ordered W0.75Mo0.25O3 in P4, -3.6% biaxial strain parallel to (100), zero out-of-plane strain by AM05 => electron effective mass 0.22 m0
GeSc2Se2Te2 in I-4m2, -3.6% biaxial strain parallel to (001), zero out-of-plane strain by TASK => electron effective mass 0.43 m0
HfZrGe2O8 in C2/m, +1% uniaxial strain along [010] by AM05 => electron effective mass 0.32 m0
orthorhombic barium lead oxide by DFT-r2SCAN => electron effective mass 0.54 m0
ordered Ge1.5Si1.5N4 in P-6, +3% biaxial strain parallel to (0001), zero out-of-plane strain by DFT-PBEsol => electron effective mass 0.34 m0
ordered Sc0.6Al0.4N in Immm by DFT-r2SCAN (remark: doubtful) => electron effective mass 0.38 m0
ordered Mg0.5Zn0.5Sc2O4 in F-43m by DFT-PBEsol => electron effective mass 0.56 m0
Cs2SnBrClI4 in I4mm, (001) in-plane biaxial strain of +3% by MS2 => electron effective mass 0.40 m0